Q: What does r2SCAN+D3(BJ) give for a substitutional vanadium impurity at the W site (7-fold site) in MoO8W2 [Amm2] (1-in-6 replacement)?
A: The D(E) averaged from about 0.4 eV below to about 0.4 eV above EF is 0.220 states/eV per atom.

Q: What does vdW-DF3-opt1 give for Mo2Ta2W3 [C2/m]?
A: The D(E) averaged from about 0.4 eV below to about 0.4 eV above EF is 0.554 states/eV per atom.